DFT results

With r²SCAN+rVV10, we obtain for monoclinic CuC4N2H4Cl2 (C2/m, monoclinic) a layer thickness between outermost nuclei of 4.03 Å, a layer spacing in the crystal of 5.88 Å and a shortest contact between layers of 2.26 Å. With DFT-HSE06, we obtain for the (310) surface of NiCoCr4S8 (F-43m) (ending in half a plane of Cr2S4 over 2 S, from the bulk band edges) an ionization energy of 6.56 eV. Calculations on the (103) facet of tetragonal Au2Nb3 (I4/mmm, tetragonal) (outermost layer half a plane of Nb, subsurface Nb and Au) with DFT-r2SCAN yield an outer atoms move out from slab middle (Nb) of -0.26 Å. With DFT-HSE06, we obtain for a Sr interstitial in monoclinic NbSr2N3 (C2/c, monoclinic) (remark: further charges may be stable) a transition level above valence band (+2/+1) of 2.33 eV, a transition level below conduction band (+2/+1) of 1.03 eV, a transition level above valence band (+1/0) of 2.60 eV and a transition level below conduction band (+1/0) of 0.76 eV.